First-principles data

the second intermediate in the aqueous cleavage of the B-N bond of B(NH2)2-NHB(NH2)2 (a cluster model of boron nitride) by water, 3 further explicit waters, in pure water, associative path; at this point: adduct; ωB97M-V/SMD//B3LYP-D4; WBI of the B–N bond to the leaving group 0.65; intrinsic atomic orbital (IAO) charge on the B center 0.80 e; q_IAO(leaving N) -0.73 e; Wiberg index of the B–O bond just formed 0.91